CdScGaSe2Te2 [C2] was studied in PBEsol (remark: doubtful), where its harmonic mean of the directional hole effective masses equals 1.282 mₑ.
Within PBEsol, Na2In3Br5 [C2/m, #12] is found to have a harmonic mean of the directional hole effective masses of 0.981 mₑ, a VRH shear modulus G of 7.07 GPa, a Hill Young's modulus EH of 18.80 GPa, a Hill-averaged Poisson ratio of 0.329 and a polycrystalline longitudinal sound velocity of 2.555 km/s.
Within PBEsol, ordered Ta0.5Nb0.5CoSi0.25Ge0.75 [I-42m, #121] (remark: doubtful) is found to have a harmonic mean of the directional hole effective masses of 1.155 mₑ.
Within PBEsol, CaCdHgF6 [Imm2, #44] (remark: doubtful) is found to have a harmonic mean of the directional hole effective masses of 3.234 mₑ.
Within LAK, InB3N4 [P-43m, #215] is found to have a harmonic mean of the directional hole effective masses of 0.837 mₑ.
Within mBJ, AgCaAsS4 [I-4, #82] is found to have a harmonic mean of the directional hole effective masses of 2.669 mₑ.
ZrTiPtS6 [P3m1, #156] was studied in r2SCAN+D3(BJ), where its harmonic mean of the directional hole effective masses equals 1.256 mₑ.
Within PBEsol, ordered Rb0.5Cs0.5ScS2 [P-6m2, #187] is found to have a harmonic mean of the directional hole effective masses of 0.608 mₑ, a VRH shear modulus G of 31.33 GPa, a Hill Young's modulus EH of 78.08 GPa, an elastic stiffness c11 of 90.27 GPa and an elastic stiffness c12 of 30.98 GPa.
KPN2 [Fd-3m, #227] was studied in vdW-DF-cx (remark: doubtful), where its harmonic mean of the directional hole effective masses equals 0.686 mₑ.
SrGeS2 [R-3m, #166] was studied in PBEsol (remark: doubtful), where its harmonic mean of the directional hole effective masses equals 0.491 mₑ.
Within LDA, CuAgZnSiS4 [I-4, #82] (remark: doubtful) is found to have a harmonic mean of the directional hole effective masses of 0.453 mₑ.
ordered KCaP0.5As0.5 [P4mm, #99] was studied in r²SCAN (remark: doubtful), where its harmonic mean of the directional hole effective masses equals 1.415 mₑ.
LuGa4AlP6 [P3m1, #156] was studied in r2SCAN+SOC, where its harmonic mean of the directional hole effective masses equals 0.369 mₑ.
Rb2ZnH4 [I4/mmm, #139] was studied in r²SCAN (remark: doubtful), where its harmonic mean of the directional hole effective masses equals 0.543 mₑ.
Within r2SCAN-L, ordered Ga0.75Al0.25Sb0.75As0.25 [Cm, #8] is found to have a harmonic mean of the directional hole effective masses of 0.106 mₑ.
K2Mg3GeP4 [C222, #21] was studied in r²SCAN (remark: doubtful), where its harmonic mean of the directional hole effective masses equals 0.788 mₑ.